Calculated properties

Compound; Symmetry; System; Theory; Remark; Result
(112̄0) Ga₅P₂Sb₃ surface; R3m; 8.3 Å thick film; TASK; -; electron affinity χ 3.50 eV
Ta₃Ir₂PdGaAl₂; Amm2; -; PET-OMAD-S (machine-learned potential); -; atomic volume 15.4 Å³/atom
(112̄0) Y₂NiZnO₆ surface; R3̄; 8.1 Å thick film; LDA; -; theoretical band-gap energy 0.34 eV
MgTaZnSn; P1̄; -; PET-MAD-S 1.6 (machine-learned potential); -; atomic volume 18.2 Å³/atom
SrGaTaO5; C2/c; -; SCAN+rVV10; -; theoretical direct band gap 4.143 eV
CaO₄Cl₂; Ccce; 2D form, layer number N = 1; HISS; -; valence band maximum below the vacuum level 6.37 eV
Ba2PdAu3Ga4; P-4m2; neutral Ba vacancy, 30-atom cell; r²SCAN; -; "mean outward NN displacement Δr around the defect -0.051 Å; largest displacement magnitude among host-lattice atoms 0.131 Å"
Ag2ZnSiTe4; I-4; Sb substituting for Si, 20% Sb; DD-r2SCANH; -; "net magnetic moment of the simulation cell (spin only) 1 μB; max. atomic spin moment ms 0.125 μB"
MoMn₂Al; -; (110)-oriented film, ca. 8 Å thick, outermost aluminum exchanged for tin; GGA-PBEsol; -; magnetic moment per atom 0.47 μB/atom
VOBr₂; Immm; 2D form, 3 layers thick; r2SCAN+D3(BJ); -; "average nearest-neighbor distance 2.168 Å; thickness between the outermost atoms 16.35 Å; average interlayer distance d 6.396 Å"
In₃B₂As₄Sb; P1; Ge(As) center (site 2 of 4), 1 out of 16; HSE; doubtful: it includes the strain energy of another functional's geometry; substitution energy E_sub 1.38 eV
Ta₄Ni₃; Cmmm; Ni(Ta)[0] center (14-fold site), Ni-rich case, periodic cell with 28 atoms; r²SCAN; -; formation energy E_f -0.18 eV
MgCu₃Zn₉; P1̄; V(Cu)[0] center (next to 10 Zn), supercell of 26 atoms; r²SCAN; -; "mean outward NN displacement Δr around the defect -0.046 Å; largest displacement magnitude among host-lattice atoms 0.113 Å"
(100) CaIrGa₃ surface; I4mm; 6.3 Å thick film; r²SCAN; doubtful: the cell's symmetry or starting geometry may have kept it from a lower structure; specific surface energy 1.07 J m-2
FeBi₂O₆; P4₂/mnm; Sb(Bi) center, 1 out of 8; WC; -; "density of states N(E) averaged over approximately EF ± 0.4 eV 0.356 states/eV per atom; spin polarisation in the vicinity of the Fermi level 0.84 %; net magnetic moment of the simulation cell (spin only) 9.812 μB; max. atomic spin moment ms 2.670 μB"
c-Zr3N4; I-43d; Y substituting for Zr, 1 in 12; TM; doubtful: it includes the strain energy of another functional's geometry; substitution energy E_sub 1.37 eV